DFT results

gas-phase formation of AlH(C2H5)2 and Zn(C2H5)(CH3) from AlH(C2H5)(CH3) and Zn(C2H5)2 via ligand exchange
functional: ωB97X-D3(BJ)
Al-C distance (reacting bond in the first reactant): 1.95 Å
Al-C Mayer bond order (reacting bond in the first reactant): 1.08
Hirshfeld charge on the Al in the first reactant: 0.55 e
Zn-C distance (reacting bond in the second reactant): 1.96 Å
Zn-C Mayer bond order (reacting bond in the second reactant): 0.97
Hirshfeld charge on the Zn in the second reactant: 0.48 e

intermediate in the aqueous cleavage of the Ge-F bond of Ge(OH)3-F by HF with H3O⁺, 3 further explicit waters, etchant at 1 mol/L, its parts already together, associative path; at this point: adduct
functional: ωB97M-V/SMD//B3LYP-D4
Ge-F Wiberg bond order (bond to the leaving group): 0.51
intrinsic atomic orbital charge on the central Ge: 1.82 e
intrinsic atomic orbital charge on the leaving F: -0.64 e